Computed values

Na$_{2}$LiCu$_{3}$C$_{6}$ (R32) was studied in PET-OMat-S+D3(BJ) (machine-learned potential), where its elastic constant C44 equals 2.81 GPa and its Poisson's ratio (Hill average) equals 0.292. Within DFT-r2SCAN, Au3In (Pmmn) is found to have a longest distance from In to its first shell of neighbours of 3.036 Å. Within rMS-RPBEl, Pt$_{5}$NiPdSi$_{2}$ (I$\bar{4}$m2) (-0.5% biaxial strain in the (001) plane) is found to have a density of states within about 0.2 eV of the Fermi level of 0.663 states/eV per atom. Within DFT-r2SCAN, Hg$_{3}$S$_{2}$Se (R3m) (on the lattice of Cd3S2Se) is found to have an elastic constant C44 of 10.58 GPa, a Poisson's ratio (Hill average) of 0.405, a longitudinal speed of sound in a polycrystal of 3.187 km/s, a transverse speed of sound in a polycrystal of 1.276 km/s and an elastic Debye temperature of 144.3 K. ZnN (F$\bar{4}$3m) was studied in rSCAN, where its density of states within about 0.2 eV of the Fermi level equals 0.746 states/eV per atom and its mean Fermi velocity equals 4.691 10⁵ m/s. Within PET-OMat-S (machine-learned potential), TaMnNi$_{5}$Rh (Pmmm) (+0.8% uniaxial strain along [010]) is found to have an energy relative to the unstrained cell of 0.627 meV/atom and a uniaxial stress, positive in tension of 1.996 GPa. AuAg6 (R-3m) (at 5 GPa) was studied in GFN1-xTB (tight binding), where its volume equals 18.4 Å³/atom. Within AM05, Hf$_{3}$FeRh$_{2}$ (P4/mmm) is found to have a density of states within about 0.2 eV of the Fermi level of 0.740 states/eV per atom, a spin polarisation near the Fermi level of 13.93 % and a largest spin moment on one atom of 0.419 μB. Within PET-MAD-S 1.6 (machine-learned potential), SrMoPO$_{2}$ (P4/mmm) (at 8 GPa) is found to have a volume of 14.9 Å³/atom. Within DFT-PBEsol, Nb9AsO25 (P4/n) (-1.5% uniaxial strain along [110]) is found to have a hole mass (harmonic mean over directions) of 4.091 m_e, an energy relative to the unstrained cell of 2.026 meV/atom and a uniaxial stress, positive in tension of -3.157 GPa. Within r2SCAN+rVV10, W$_{2}$TiMoTe$_{8}$ (P3m1) is found to have a lattice constant a of 3.592 Å, a lattice constant c of 28.30 Å, a density of 8.048 g/cm³ and a mean distance to the nearest neighbour of 2.739 Å. Within DFT-r2SCAN, HfGe2Si3N8 (Pm) is found to have a density of 5.154 g/cm³, a mean distance to the nearest neighbour of 1.773 Å, a lattice constant a of 7.872 Å, a lattice constant b of 3.037 Å, a lattice constant c of 7.882 Å and a β of the conventional cell of 117.2 °.